Computed values

amorphous InGaZnO4 (cooled at 270 K/ps), Ga atom (bonded to 4 O; 3.66 Å from the defect) at interstitial H (charge +1; as a hydroxyl; nearest metals Zn at 2.6 Å, In at 2.6 Å, In at 2.7 Å, Ga at 3.4 Å and Ga at 3.4 Å) | r2SCAN (remark: such values missed their lab check; a learned potential made the glass) | ⁷¹Ga QCC (C_Q): 18.4 MHz | quadrupole asymmetry parameter η: 0.37